AgSn5 in Fmmm, Cd substituting for Ag, 1 in 4 / rev-vdW-DF2 / DOS within ~0.4 eV of E_F: 0.460 states/eV per atom
rhombohedral Hf5 N8 Sc3 in R-3m, neutral missing N atom (VN) (next to 4 Hf and 2 Sc), cell size N_atoms = 32 / HISS / DOS within ~0.4 eV of E_F: 0.186 states/eV per atom
monoclinic C5 Mo1 Ta2 Zr2 in C2/m, N replacing C (NC) (next to 6 Ta), substitution level 1/15 / BEEF-vdW / DOS within ~0.4 eV of E_F: 0.261 states/eV per atom
tetragonal Ag4 Ba1 Mg2 in I4/mmm, Cd replacing Mg (CdMg), substitution level 1/8 / GGA-PBEsol / DOS within ~0.4 eV of E_F: 0.380 states/eV per atom